r2SCAN meta-GGA gives monoclinic SrNiN3 (C2/m, #12) an electric field gradient V_zz at Sr of -4.76 ×10²¹ V/m², an asymmetry parameter η of the Sr EFG tensor of 0.11, a magnitude of C_Q(Sr) of 35.1 MHz, a highest nuclear quadrupole resonance frequency of strontium of 5.84 MHz, an electric field gradient V_zz at Ni of 7.26 ×10²¹ V/m² and an asymmetry parameter η of the Ni EFG tensor of 0.36.
r2SCAN meta-GGA gives monoclinic TaVGe4 (C2/m, #12) an electric field gradient V_zz at Ta of -3.99 ×10²¹ V/m², an asymmetry parameter η of the Ta EFG tensor of 0.69, a magnitude of C_Q(Ta) of 306 MHz, a highest nuclear quadrupole resonance frequency of tantalum of 62.2 MHz, an electric field gradient V_zz at V of -1.23 ×10²¹ V/m² and an asymmetry parameter η of the V EFG tensor of 0.95.
r2SCAN meta-GGA gives LiPd6Be5 (Immm) an electric field gradient V_zz at Li of -0.01 ×10²¹ V/m².
r2SCAN meta-GGA predicts that monoclinic Y4RuSb (C2/c, #15) has an electric field gradient V_zz at Ru of -9.70 ×10²¹ V/m², an asymmetry parameter η of the Ru EFG tensor of 0.35, a magnitude of C_Q(Ru) of 108 MHz, a highest nuclear quadrupole resonance frequency of ruthenium of 31.6 MHz, an electric field gradient V_zz at Sb of 10.4 ×10²¹ V/m² and an asymmetry parameter η of the Sb EFG tensor of 0.16.
r2SCAN meta-GGA gives barite-type BaSeO4 an electric field gradient V_zz at Ba of 7.21 ×10²¹ V/m², an asymmetry parameter η of the Ba EFG tensor of 0.88, a magnitude of C_Q(Ba) of 41.1 MHz, a highest nuclear quadrupole resonance frequency of barium of 23.0 MHz, an electric field gradient V_zz at Se of -1.06 ×10²¹ V/m² and an asymmetry parameter η of the Se EFG tensor of 0.43.
r2SCAN+U gives TlGaUCl6 (P-31c) an electric field gradient V_zz at Tl of 2.15 ×10²¹ V/m², an asymmetry parameter η of the Tl EFG tensor of 0.00, an electric field gradient V_zz at Ga of 0.73 ×10²¹ V/m², an asymmetry parameter η of the Ga EFG tensor of 0.00, a magnitude of C_Q(Ga) of 3.04 MHz and a highest nuclear quadrupole resonance frequency of gallium of 1.52 MHz.
r2SCAN meta-GGA gives tetragonal CrCo4Al5 (P4/mmm, #123) an electric field gradient V_zz at Cr of 2.77 ×10²¹ V/m², an asymmetry parameter η of the Cr EFG tensor of 0.00, a magnitude of C_Q(Cr) of 10.0 MHz and a highest nuclear quadrupole resonance frequency of chromium of 5.02 MHz.
r2SCAN meta-GGA gives orthorhombic KCuF5 (Immm, #71) an electric field gradient V_zz at K of 0.46 ×10²¹ V/m², an asymmetry parameter η of the K EFG tensor of 0.84, a magnitude of C_Q(K) of 0.668 MHz, a highest nuclear quadrupole resonance frequency of potassium of 0.371 MHz, an electric field gradient V_zz at Cu of -4.31 ×10²¹ V/m² and an asymmetry parameter η of the Cu EFG tensor of 0.11.
r2SCAN meta-GGA predicts that trigonal Cs2RhAgH6 (P-3m1, #164) has an electric field gradient V_zz at Cs of 8.34 ×10²¹ V/m², an asymmetry parameter η of the Cs EFG tensor of 0.00, a magnitude of C_Q(Cs) of 0.692 MHz, a highest nuclear quadrupole resonance frequency of cesium of 0.148 MHz, an electric field gradient V_zz at Rh of 3.14 ×10²¹ V/m² and an asymmetry parameter η of the Rh EFG tensor of 0.00.
r2SCAN+rVV10 predicts that monoclinic C12H15NO6 (P21, #4) has an electric field gradient V_zz at N of -7.27 ×10²¹ V/m², an asymmetry parameter η of the N EFG tensor of 0.48, a magnitude of C_Q(N) of 3.59 MHz and a highest nuclear quadrupole resonance frequency of nitrogen of 3.13 MHz.
r2SCAN meta-GGA gives orthorhombic AgAl (Pmmn, #59) an electric field gradient V_zz at Ag of -1.50 ×10²¹ V/m², an asymmetry parameter η of the Ag EFG tensor of 0.23, an electric field gradient V_zz at Al of -0.96 ×10²¹ V/m², an asymmetry parameter η of the Al EFG tensor of 0.41, a magnitude of C_Q(Al) of 3.41 MHz and a highest nuclear quadrupole resonance frequency of aluminum of 0.992 MHz.
r2SCAN meta-GGA predicts that tetragonal NaSr2YF8 (I-4m2, #119) has an electric field gradient V_zz at F of 2.16 ×10²¹ V/m² and an asymmetry parameter η of the F EFG tensor of 0.13.